Calculated properties

With detailed balance with unit sticking on r2SCAN+rVV10//rev-vdW-DF2, we obtain for HCl adsorbed on the Ni (111) facet (remark: the same calculation in rev-vdW-DF2 missed its lab check on binding energies) a log10 of the desorption rate constant in s⁻¹ at 200 °C of 10.4, a log10 of the desorption rate constant in s⁻¹ at 300 °C of 10.8 and a log10 of the desorption rate constant in s⁻¹ at 400 °C of 11.1.

Calculations on CH3CH(CH3)NCHCH3 adsorbed on Si-terminated CoSi2(111) with r2SCAN+rVV10//rev-vdW-DF2 (remark: the same calculation in rev-vdW-DF2 missed its lab check on binding energies) yield a free energy of adsorption with harmonic vibrational contributions at 200 °C and 10 Pa of 0.01 eV, a free energy of adsorption with harmonic vibrational contributions at 300 °C and 10 Pa of 0.32 eV and a free energy of adsorption with harmonic vibrational contributions at 400 °C and 10 Pa of 0.62 eV.

Calculations on the gas-phase dissociative electron attachment e⁻ + Zr(NEtMe)4 → Zr(NEtMe)3⁻ + NEtMe with ωB97M-V//ωB97X-D3(BJ) (remark: not checked against measurements) yield an E$_{th}$ (thermochemical, 0 K) of 3.74 eV.

With HSE06 on r2SCAN+rVV10 geometries, we obtain for polar o-ZrO$_2$ with 6.25% of the cations replaced by Si ((001) film at -1% biaxial strain, one quasi-random Zr30Si2O64 cell, lowest unconstrained path found for polarization reversal in 32 formula units) a computed electronic band gap (at the transition state) of 5.4 eV.

With B2GP-PLYP-D3(BJ)//ωB97X-D3(BJ), we obtain for gaseous SiHF3 (name: trifluorosilane) (remark: not checked against measurements; the ion is at best metastable) an E(neutral) − E(anion) at the anion's equilibrium geometry of 1.79 eV.

With HSE06 + Boltzmann transport with a constant mean free path, we obtain for Nb6Zn7 (space group R-3m) (r2SCAN structure) (remark: the same calculation in r2SCAN missed its lab check) a 295 K ordinary Hall coeff. (low field, B along a, − for electrons, + for holes) of 5.37 ×10⁻¹⁰ m³/C, a weak-field ordinary Hall constant at 295 K for a c-axis field (positive if hole-like) of -27.4 ×10⁻¹⁰ m³/C and a low-field ordinary Hall constant at 295 K, averaged over field directions (positive if hole-like) of -5.55 ×10⁻¹⁰ m³/C.

With HSE06-D3(BJ)//r2SCAN+rVV10, we obtain for the reaction [C4H10N]* + MoO2Cl2 → Cl* + [C4H10N]MoO2Cl at a full inhibitor layer of butylamine (bound by BuNH2 + OH* → C4H10N* + H2O; 3.6 per nm²) on amorphous Al$_2$O$_3$ with 7.2 OH/nm² (1.11 nm² cell) (remark: not checked against measurements; from a constrained structure, not a true saddle; one patch of a glass that a learned potential made; the slab has a lower form) a ΔE‡ relative to the separated reactants of 0.43 eV and an activation barrier relative to the adsorbed state of 1.55 eV.

With r2SCAN on r2SCAN+rVV10 geometries, we obtain for reacted SF4 (split into FS (on Si) and 3 × F (on Si)) on bare Si(100), with buckled dimers (p(2×2)) (coverage 0.85 per nm²) (remark: other products may be lower) an adsorbate-induced VL shift vs. the surface before adsorption of 0.73 eV.